Simulation summary

Calculations on orthorhombic Ag₆Au₅Pd in Immm with r²SCAN yield an average QTAIM charge of Pd of -0.10 e, an average QTAIM charge of Ag of 0.20 e and an average QTAIM charge of Au of -0.22 e.

Calculations on AgZn2F6 in P42/mnm with r²SCAN yield an average QTAIM charge of Ag of 1.29 e, an average QTAIM charge of Zn of 1.54 e and an average QTAIM charge of F of -0.73 e.

Calculations on Ca2AlRhO6 in C2/m with r²SCAN yield an average QTAIM charge of Ca of 1.61 e, an average QTAIM charge of Al of 2.60 e, an average QTAIM charge of Rh of 1.82 e and an average QTAIM charge of O of -1.27 e.

Calculations on tetragonal AlCoGaO₄ in P4₁ with r²SCAN+U yield an average QTAIM charge of Co of 1.38 e, an average QTAIM charge of Ga of 1.94 e, an average QTAIM charge of Al of 2.59 e and an average QTAIM charge of O of -1.48 e.

With r²SCAN, we obtain for hexagonal Ge₄Ni₁₁Y₃ in P6₃/mmc an average QTAIM charge of Y of 1.62 e, an average QTAIM charge of Ni of -0.32 e and an average QTAIM charge of Ge of -0.32 e.

With r²SCAN+U, we obtain for triclinic Ca₈Fe₅O₂₄W₃ in P1̄ an average QTAIM charge of Ca of 1.61 e, an average QTAIM charge of Fe of 1.85 e, an average QTAIM charge of W of 3.17 e and an average QTAIM charge of O of -1.32 e.

With r²SCAN+rVV10, we obtain for orthorhombic BiSbSr₂Zn in Cmc2₁ an average QTAIM charge of Sr of 1.39 e, an average QTAIM charge of Zn of 0.13 e, an average QTAIM charge of Bi of -1.44 e and an average QTAIM charge of Sb of -1.47 e.

Calculations on orthorhombic Au₆Mg₅Sc in Immm with r²SCAN yield an average QTAIM charge of Sc of 1.67 e, an average QTAIM charge of Mg of 1.62 e and an average QTAIM charge of Au of -1.63 e.

Calculations on Rb4SiO4 in C2/c with r²SCAN yield an average QTAIM charge of Rb of 0.83 e, an average QTAIM charge of Si of 3.27 e and an average QTAIM charge of O of -1.65 e.

With r²SCAN, we obtain for monoclinic As₂GaSe₃Y₆ in C2/m an average QTAIM charge of Y of 1.75 e, an average QTAIM charge of Ga of -2.07 e, an average QTAIM charge of As of -1.94 e and an average QTAIM charge of Se of -1.52 e.

With r²SCAN, we obtain for La8Si5ON14 in P-1 an average QTAIM charge of La of 1.96 e, an average QTAIM charge of Si of 3.14 e, an average QTAIM charge of O of -1.58 e and an average QTAIM charge of N of -2.13 e.

Calculations on bcc Fe with r²SCAN yield an average QTAIM charge of Fe of 0.00 e.

With r²SCAN+rVV10, we obtain for monoclinic Hg₃O₁₀SeTe₂ in P2₁ an average QTAIM charge of Hg of 1.18 e, an average QTAIM charge of Te of 2.41 e, an average QTAIM charge of Se of 2.93 e and an average QTAIM charge of O of -1.13 e.

Calculations on rhombohedral CeFrTe₂ in R3̄m with r²SCAN+rVV10 yield an average QTAIM charge of Fr of 0.76 e, an average QTAIM charge of Ce of 1.73 e and an average QTAIM charge of Te of -1.24 e.

With r²SCAN, we obtain for rhombohedral Li₃S₃Y in R3̄ an average QTAIM charge of Li of 0.88 e, an average QTAIM charge of Y of 2.04 e and an average QTAIM charge of S of -1.56 e.

Calculations on cubic Al₁₂Ga₁₇ in I4̄3m with r²SCAN yield an average QTAIM charge of Ga of -0.35 e and an average QTAIM charge of Al of 0.49 e.

Calculations on Ti2VCo in P4/mmm with r²SCAN yield an average QTAIM charge of Ti of 1.03 e, an average QTAIM charge of V of -0.56 e and an average QTAIM charge of Co of -1.50 e.

With r²SCAN, we obtain for rhombohedral Li₁₆N₈OTa₂ in R3̄ an average QTAIM charge of Li of 0.86 e, an average QTAIM charge of Ta of 2.27 e, an average QTAIM charge of O of -1.75 e and an average QTAIM charge of N of -2.07 e.

Calculations on rhombohedral La₃Se₆Y₂ in R3̄m with r²SCAN+rVV10 yield an average QTAIM charge of La of 1.53 e, an average QTAIM charge of Y of 1.93 e and an average QTAIM charge of Se of -1.41 e.

Calculations on CsBaB3O6 in P321 with r²SCAN yield an average QTAIM charge of Cs of 0.89 e, an average QTAIM charge of Ba of 1.67 e, an average QTAIM charge of B of 2.40 e and an average QTAIM charge of O of -1.63 e.

Calculations on monoclinic CoO₅PaSr in C2/c with r²SCAN+U yield an average QTAIM charge of Sr of 1.66 e, an average QTAIM charge of Co of 1.65 e, an average QTAIM charge of Pa of 2.97 e and an average QTAIM charge of O of -1.26 e.

Calculations on hexagonal InSc₂ in P6₃/mmc with r²SCAN yield an average QTAIM charge of Sc of 1.23 e and an average QTAIM charge of In of -2.46 e.

With r²SCAN, we obtain for orthorhombic AuZn₃Zr₄ in Pmm2 an average QTAIM charge of Zr of 1.21 e, an average QTAIM charge of Au of -1.75 e and an average QTAIM charge of Zn of -1.03 e.

Calculations on hexagonal C₂CuGaMn₄ in P6̄m2 with r²SCAN yield an average QTAIM charge of Mn of 0.85 e, an average QTAIM charge of Cu of -0.37 e, an average QTAIM charge of Ga of -0.30 e and an average QTAIM charge of C of -1.36 e.

Calculations on triclinic Ag₈GeTe₆ in P1 with r²SCAN+rVV10 yield an average QTAIM charge of Ag of 0.17 e, an average QTAIM charge of Ge of 0.46 e and an average QTAIM charge of Te of -0.30 e.

Calculations on Mg5TiZn6 in Cmmm with r²SCAN yield an average QTAIM charge of Mg of 1.55 e, an average QTAIM charge of Ti of 1.10 e and an average QTAIM charge of Zn of -1.47 e.

Calculations on Pt5Sn2 in P4/mmm with r²SCAN yield an average QTAIM charge of Pt of -0.47 e and an average QTAIM charge of Sn of 1.17 e.

Calculations on cubic FeIrSnTi in F4̄3m with r²SCAN yield an average QTAIM charge of Ti of 1.43 e, an average QTAIM charge of Fe of -0.11 e, an average QTAIM charge of Ir of -1.69 e and an average QTAIM charge of Sn of 0.37 e.

Calculations on tetragonal Ba₂CoNPt in P4/mmm with r²SCAN yield an average QTAIM charge of Ba of 1.28 e, an average QTAIM charge of Co of 0.26 e, an average QTAIM charge of Pt of -1.31 e and an average QTAIM charge of N of -1.51 e.

With r²SCAN+rVV10, we obtain for monoclinic Ba₂P₄Rb₄Sn in Cc an average QTAIM charge of Rb of 0.72 e, an average QTAIM charge of Ba of 1.33 e, an average QTAIM charge of Sn of 0.80 e and an average QTAIM charge of P of -1.58 e.

Calculations on monoclinic ClPr₃S₈Si₂ in C2/c with r²SCAN yield an average QTAIM charge of Pr of 2.04 e, an average QTAIM charge of Si of 2.74 e, an average QTAIM charge of S of -1.35 e and an average QTAIM charge of Cl of -0.76 e.

With r²SCAN, we obtain for monoclinic As₂GeLi₂ in P2₁/c an average QTAIM charge of Li of 0.87 e, an average QTAIM charge of Ge of 0.47 e and an average QTAIM charge of As of -1.11 e.